Calculated properties

Formula & Space group & Theory & Result \\
\hline
Na6Hf2O7 & P-1 & r2SCAN & dE_g/dP 36.4 meV/GPa; calculated change in band gap per unit volumetric strain -3.07 eV; calculated change in the smallest direct energy gap per unit volumetric strain -2.62 eV; bulk modulus (K) 84.2 GPa \\
C12H8N4S & #15 & r2SCAN+rVV10 & sulfur electric field gradient (V_zz) 14.1 ×10²¹ V/m²; electric field gradient asymmetry η at the sulfur nucleus 0.47; magnitude of e²qQ/h at the S site 23.6 MHz; position of the highest-frequency peak in the sulfur NQR spectrum 12.2 MHz \\
Cs2RbInO3 & #12 & r2SCAN+rVV10 & shortest In–O bond length 2.04 angstrom; shortest Rb–O bond length 2.72 angstrom; shortest Cs–O bond length 2.86 angstrom \\
Sc2CoNiIn4 & #38 & r2SCAN & maximum local spin magnetic moment μ_spin within a sphere 1.00 Bohr magnetons \\
TiPN3 & #15 & r2SCAN & energy separation ΔE to the next valence band 0.00 eV \\
Ca3ScAu4 & #123 & r2SCAN & shortest Sc–Au bond length 2.91 angstrom; shortest Ca–Au bond length 3.09 angstrom \\
TiAl2Ge & #139 & r2SCAN & lightness (L*) 80; CIE a* 2; color parameter b* -2; CIELAB chroma C* 3 \\
Sr5Zn3 & #123 & r2SCAN & energy width ΔE of the hyperbolic window 0.00 eV; mean imaginary dielectric constant ε₂ due to interband transitions at wavelengths of 800 to 2500 nm 25 \\